Calculated properties

With transition-state theory on optB88-vdW//r²SCAN+rVV10, we obtain for the reaction [C2H3O2]* + Hf(NMe2)4 → NMe2* + [C2H3O2]Hf(NMe2)3 (Hf(NMe2)4 = tetrakis(dimethylamido)hafnium) at a full inhibitor layer of acetic acid (bound by AcOH + OH* → C2H3O2* + H2O; 0.7 per nm²) on methyl-functionalized amorphous SiO₂ (model of SiOCH) with 2.8 Si-CH₃/nm² and 1.4 OH/nm² (1.45 nm² cell, gas at 10 Pa) (remark: not checked against measurements; a higher saddle may lie on the way; an unconfirmed saddle; one patch of a glass that a learned potential made; the by-product is still bonded; the slab may have a lower form; with estimated vibrations) a log10(net TOF / s⁻¹) at 150 °C, without competing reactions of -8.0, a log10(net TOF / s⁻¹) at 250 °C, without competing reactions of -7.5 and a log10(net TOF / s⁻¹) at 350 °C, without competing reactions of -7.1.